crystal	symmetry	lab value	method	result
RuBe2	I4/mmm	-	DFT (r2SCAN)	formation energy -0.20 eV/atom
RhI3 (rhodium triiodide)	P-1	-	r2SCAN+rVV10	density-of-states mass of the electrons 2.08 mₑ; electron mass in the lightest direction 0.43 mₑ; electron mass in the heaviest direction 6.32 mₑ; electrons' distance to the next band at their edge 0.22 eV; density-of-states mass of the holes 7.22 mₑ; hole mass in the lightest direction 2.27 mₑ
CaNH (calcium imide)	R3m	-	r2SCAN+rVV10	hole mass in the heaviest direction 0.92 mₑ; holes' distance to the next band at their edge 0.00 eV; electrons' least distance to the next band, among the states near their edge 4.34 eV; holes' least distance to the next band, among the states near their edge 0.00 eV; distance from the electrons' edge to the other spin's 0.00 eV; distance from the holes' edge to the other spin's 0.00 eV
SrAg	Cmcm	-	DFT (PBE)	formation energy -0.32 eV/atom
MgCd(SeCN)4	P-1	-	DFT (r2SCAN)	static dielectric constant 10.0
KBaSb	P-62m	-	hybrid DFT (HSE06)	net magnetic moment 0.00 μB/atom
chalcopyrite AgGaSe2	I-42d	band gap = 1.8 eV (chalcopyrite, 298 K, direct)	hybrid DFT (HSE06)	calculated band gap 1.44 eV
PbGaO(PO4)	P212121	-	DFT (r2SCAN)	formation energy -2.09 eV/atom
Li3AuS2	R-3c	-	r2SCAN+rVV10	density 4.58 g/cm³; cohesive energy 3.57 eV/atom
K2Pb2O3	R32	-	hybrid DFT (HSE06)	net magnetic moment 0.00 μB/atom
BiGaO3	Cm	-	DFT (r2SCAN)	electronic permittivity 5.08; lowest optical vibration at Γ 88 cm⁻¹; highest vibration at Γ, with the longitudinal shift 698 cm⁻¹; mean frequency of the polar vibrations 110 cm⁻¹
La2YS4	I-42d	-	DFT (r2SCAN)	volume 22.9 Å³/atom
GdAc4S5	I4/m	-	r2SCAN+rVV10	net magnetic moment 0.71 μB/atom
BaCdOS	P63mc	-	G0W0 with spin-orbit coupling	calculated band gap 3.42 eV
Zr2SiSb3	P-4m2	-	DFT (r2SCAN)	density 7.18 g/cm³; energy above competing phases 13 meV/atom; cohesive energy 4.58 eV/atom; states at Fermi level 0.27 per eV per atom
costibite CoSbS	Pmn21	CoSbS (Pbca): band gap = 0.69 eV (undoped, from high-temperature resistivity, Arrhenius fit of resistivity)	hybrid DFT (HSE06)	calculated least direct gap 1.13 eV
Ba2FeAuO5	Pmmm	-	DFT (r2SCAN)	net magnetic moment 0.50 μB/atom
LuCoNi3P2	Pmn21	-	DFT (PBEsol)	density 9.24 g/cm³; states at Fermi level 0.67 per eV per atom
Na3TcO2N2	Fmm2	-	r2SCAN+rVV10	formation energy -1.08 eV/atom
Li2CaGe2	I4/mmm	-	r2SCAN+rVV10	formation energy -0.52 eV/atom
Li11Hf10O12N9	Immm	-	hybrid DFT (HSE06)	calculated least direct gap 1.16 eV; density 8.43 g/cm³; energy above competing phases 38 meV/atom
Na4CdSb2	R-3m	-	hybrid DFT (HSE06)	calculated band gap 1.20 eV
Sr5Hg7Ti12O36	Immm	-	r2SCAN with independent particles and HSE06's gap, at long wavelengths	long-wave birefringence by independent particles 0.079
Rb4(N3)3I	Im-3	-	PBEsol, harmonic	lowest optical phonon at Γ (negative if imaginary) by PBEsol 46 cm⁻¹; highest phonon at Γ without the LO shift by PBEsol 2092 cm⁻¹; lowest phonon among the waves that double the cell (negative if imaginary) by PBEsol 38 cm⁻¹; most imaginary phonon (negative, or 0 if there is none) by PBEsol 0 cm⁻¹; top of the phonon spectrum by PBEsol 2116 cm⁻¹; mean phonon frequency by PBEsol 405 cm⁻¹